RuPd₂Co₃Si₃ in Amm2 | GGA-PBEsol | ΔHf: -0.5 eV atom⁻¹
BeCd₃Zn₂S₆ in P3m1 | GGA-PBEsol | ΔHf: -0.7 eV atom⁻¹